{"formula": "Sr2Mg2Ag4AlIn3", "sg": "Cm", "xc": "DFT (PBEsol)", "calculated electronic band gap [eV]": 0.0}
{"formula": "ScZn3", "sg": "Pm-3m", "xc": "DFT-LDA", "calculated electronic band gap [eV]": 0.0}
{"formula": "NiAs-type TiAs", "case": "+1.5% shear strain between [11-20] and [1-100]", "xc": "HSE06 hybrid DFT", "calculated electronic band gap [eV]": 0.0}
{"formula": "SrPtMg2Si", "sg": "I4mm", "xc": "HISS", "calculated electronic band gap [eV]": 0.0}
{"formula": "CaCo2SiSb", "sg": "I4mm", "xc": "rMS-RPBEl", "calculated electronic band gap [eV]": 0.0}
{"formula": "LaAlTe2", "sg": "Pm", "xc": "evGW@r²SCAN", "calculated electronic band gap [eV]": 1.0}
{"formula": "BaCaOS", "sg": "P63mc", "xc": "HISS+SOC", "calculated electronic band gap [eV]": 5.0}
{"formula": "Ag2YBiTe4", "sg": "P2/m", "xc": "HSE06 hybrid DFT", "calculated electronic band gap [eV]": 0.3}